Calculated properties

HSE predicts that K2Cu3Se2Br in R-3m has a theoretical band gap of 2.36 eV. HSE06+D3 gives monoclinic PbSb3OSe3SF in No. 12 a theoretical band gap of 1.38 eV. DD-r2SCANH with spin-orbit coupling gives hexagonal Rb3MgTiBr9 in No. 173 a theoretical band gap of 4.04 eV. HSE predicts that triclinic Au2Cr3Hf4Si3O24 in No. 1 has a theoretical band gap of 1.52 eV. HSE gives Ge4WO11 in P-1 a theoretical band gap of 4.03 eV. HSE gives monoclinic BaB2C8 in No. 8 a theoretical band gap of 0.64 eV. HSE gives orthorhombic ZrSnO4 in No. 65 a theoretical band gap of 3.89 eV. r2SCAN+D4 gives trigonal Pt5Te6 in No. 163 a theoretical band gap of 0.00 eV.